Calculated properties

## La2ScAu3Ga4 [P-4m2]
r²SCAN results
absorption cross section per unit volume of a small sphere in water from 400 to 700 nm: 19 μm²/μm³
absorption cross section per unit volume of a small sphere in water from 700 to 1350 nm: 5.5 μm²/μm³

## Cs2O12TeW3 [P63]
r²SCAN results
me* in the ab plane: 2.5 m0

## Cu2Pd9Zr [P4/mmm]
r²SCAN results
imaginary part of the interband dielectric function at 0.5 eV: 126
imaginary part of the interband dielectric function at 0.75 eV: 68
imaginary part of the interband dielectric function at 1 eV: 45
imaginary part of the interband dielectric function at 1.25 eV: 35
imaginary part of the interband dielectric function at 1.5 eV: 29
imaginary part of the interband dielectric function at 2 eV: 20

## IrRu2 [C2/m]
r²SCAN results
Ru 4d orbital occupancy per atom: 7.1
mean energy of the filled ruthenium 4d states measured from the Fermi level: -3.43 eV
Ir 5d orbital occupancy per atom: 7.8
mean energy of the filled iridium 5d states measured from the Fermi level: -4.10 eV

## BiCoSe [P213]
r²SCAN results
energy separation between the two highest valence bands: 0.26 eV

## Nb2O12P3 [C2/c]
r²SCAN results
Nb-site Vzz: 4.15 ×10²¹ V/m²
(Vxx − Vyy)/Vzz at the Nb site: 0.03
Nb quadrupolar coupling constant CQ (absolute value): 32.1 MHz
highest zero-field quadrupole resonance frequency of the Nb nuclei: 5.35 MHz

## MgPt2Sb2Zr [I-42d]
r2SCAN shifted to the HSE06 gap results
ordinary-ray index of refraction at a wavelength of 589 nm: 4.89
refractive index nc at 589 nm: 4.87

## In4IrY [Cmcm]
r²SCAN results
unscreened Drude plasma energy: 4.58 eV
minimum principal-axis bare plasma energy ħω_p,min: 3.54 eV
energy of the lowest-lying plasmon: 12.61 eV
quasi-static Q_LSPR (−ε1/ε2) at 633 nm: 0.05
opaque-surface solar absorptance α_sol: 39 %
luminous transmittance T_lum for a 10 nm thin film: 19 %

## C12H28Cd3N30O2 [C2]
r2SCAN+rVV10 results
O-site Vzz: -13.0 ×10²¹ V/m²
(Vxx − Vyy)/Vzz at the O site: 0.66
O quadrupolar coupling constant CQ (absolute value): 8.06 MHz
highest zero-field quadrupole resonance frequency of the O nuclei: 2.26 MHz

## green phase BaCuO5Tm2
r2SCAN+U results
μ_net without 4f moments: 0.00 μB per formula unit

## Pd2YZn [Pmmn]
r²SCAN results
Y 4d orbital occupancy per atom: 2.1
mean energy of the filled yttrium 4d states measured from the Fermi level: -2.63 eV
Pd 4d orbital occupancy per atom: 9.4
mean energy of the filled palladium 4d states measured from the Fermi level: -3.30 eV
Zn 3d orbital occupancy per atom: 10
mean energy of the filled zinc 3d states measured from the Fermi level: -7.46 eV

## Rh5Cu [P4/mmm]
r²SCAN results
ωp: 6.87 eV
r.m.s. Fermi speed: 4.44 ×10⁵ m/s
resistivity–mean free path product (ρλ): 4.90 ×10⁻¹⁶ Ω m²
plasma frequency along the direction where it is lowest: 6.13 eV
maximum plasma frequency: 7.21 eV
product of bulk resistivity and mean free path (ρ0λ) along the optimal axis: 4.47 ×10⁻¹⁶ Ω m²

## Ca2UO5 (dicalcium uranate) [P21/c]
r²SCAN results
electron effective mass along [100]: 17 m0

## CsO8S2V [P-3]
r2SCAN+U results
magnetic moment on the vanadium atom: 1.58 Bohr magnetons

## CaIn4MgS8 [R3m]
r²SCAN results
electron effective mass m*: 0.16 m0

## GeAs2Se4 [R-3m]
r2SCAN+rVV10 results
average partial charge on germanium by Bader partitioning: 0.73 e
average partial charge on arsenic by Bader partitioning: 0.60 e
average partial charge on selenium by Bader partitioning: -0.48 e